crystal  space group  method  result
Mg2AsCl  P4/mmm  DFT (PBEsol)  elastic constant C33 152.2 GPa; elastic constant C44 35.66 GPa; Poisson's ratio (Hill average) 0.240; longitudinal speed of sound in a polycrystal 5.565 km/s; transverse speed of sound in a polycrystal 3.255 km/s; elastic Debye temperature 395.7 K
Co2Al2Si  #164  HISS  elastic constant C33 339.6 GPa; elastic constant C44 126.5 GPa; Poisson's ratio (Hill average) 0.261; longitudinal speed of sound in a polycrystal 7.901 km/s; transverse speed of sound in a polycrystal 4.494 km/s; elastic Debye temperature 644.8 K
LaPd4In2  #139  DFT (PBEsol)  elastic constant C33 172.1 GPa; elastic constant C44 32.30 GPa; Poisson's ratio (Hill average) 0.371; longitudinal speed of sound in a polycrystal 4.123 km/s; transverse speed of sound in a polycrystal 1.867 km/s; elastic Debye temperature 236.0 K
W2Rh2CuAl3  #99  DFT (PBEsol)  elastic constant C33 328.3 GPa; elastic constant C44 112.2 GPa; Poisson's ratio (Hill average) 0.295
YZn2Al2  #139  DFT-LDA  elastic constant C33 152.9 GPa; elastic constant C44 69.78 GPa; Poisson's ratio (Hill average) 0.242; longitudinal speed of sound in a polycrystal 5.749 km/s; transverse speed of sound in a polycrystal 3.352 km/s; elastic Debye temperature 428.7 K
PtPbAsO6  #149  SG4  elastic constant C33 82.20 GPa; elastic constant C44 50.84 GPa; Poisson's ratio (Hill average) 0.269; longitudinal speed of sound in a polycrystal 4.493 km/s; transverse speed of sound in a polycrystal 2.524 km/s; elastic Debye temperature 358.2 K
PdAu2Zn2  #166  DFT (PBEsol)  elastic constant C33 187.9 GPa; elastic constant C44 48.66 GPa; Poisson's ratio (Hill average) 0.380; longitudinal speed of sound in a polycrystal 3.868 km/s; transverse speed of sound in a polycrystal 1.702 km/s; elastic Debye temperature 231.4 K
Ta2CB  #164  DFT (PBEsol)  elastic constant C33 575.0 GPa; elastic constant C44 115.8 GPa; Poisson's ratio (Hill average) 0.298; longitudinal speed of sound in a polycrystal 5.786 km/s; transverse speed of sound in a polycrystal 3.103 km/s; elastic Debye temperature 448.7 K
AlB2  P6/mmm  DFT (PBEsol)  elastic constant C33 397.4 GPa; elastic constant C44 45.87 GPa; Poisson's ratio (Hill average) 0.231
NbSiSb  #129  DFT (PBEsol)  elastic constant C33 276.6 GPa; elastic constant C44 114.8 GPa; Poisson's ratio (Hill average) 0.202; longitudinal speed of sound in a polycrystal 6.246 km/s; transverse speed of sound in a polycrystal 3.816 km/s; elastic Debye temperature 479.7 K
CaLa2Ga3  P4/mmm  DFT (PBEsol)  elastic constant C33 71.92 GPa; elastic constant C44 37.56 GPa; Poisson's ratio (Hill average) 0.283; longitudinal speed of sound in a polycrystal 3.817 km/s; transverse speed of sound in a polycrystal 2.098 km/s; elastic Debye temperature 238.6 K
CsScCdBr6  P312  DFT (PBEsol)  elastic constant C33 14.30 GPa; elastic constant C44 5.08 GPa; Poisson's ratio (Hill average) 0.340; longitudinal speed of sound in a polycrystal 2.323 km/s; transverse speed of sound in a polycrystal 1.143 km/s; elastic Debye temperature 113.8 K
ordered GeS1.5Se0.5  #164  rVV10  elastic constant C33 34.75 GPa; elastic constant C44 9.17 GPa; Poisson's ratio (Hill average) 0.274
In3Al3P5Sb  #156  DFT (PBEsol)  elastic constant C33 131.7 GPa; elastic constant C44 27.11 GPa; Poisson's ratio (Hill average) 0.303; Vickers hardness (empirical estimate) 4.570 GPa; longitudinal speed of sound in a polycrystal 5.155 km/s; transverse speed of sound in a polycrystal 2.738 km/s
SbAlSe3  R3m  optB86b-vdW  elastic constant C33 42.18 GPa; elastic constant C44 12.83 GPa; Poisson's ratio (Hill average) 0.287
SrPt2Cd3  P6/mmm  BEEF-vdW  elastic constant C33 139.2 GPa; elastic constant C44 32.21 GPa; Poisson's ratio (Hill average) 0.324; longitudinal speed of sound in a polycrystal 3.253 km/s; transverse speed of sound in a polycrystal 1.658 km/s; elastic Debye temperature 193.3 K